Compound & Case & Functional & Bader charge of the reacting As atom at the transition state [e] & Bader charge of the reacting C atom at the transition state [e] \\
\hline
clean GaAs(111)A-(2×2) surface & reaction Ga(C2H5)3(g) → Ga(C2H5)2* + C2H5* (dissociative adsorption; Ga(C2H5)2 goes to the As atom and C2H5 to the Ga atom) at two bonded surface atoms (bare Ga and bare As), cell cross-section 1.66 nm² parallel to the surface & r²SCAN+rVV10 & -0.67 & -0.42 \\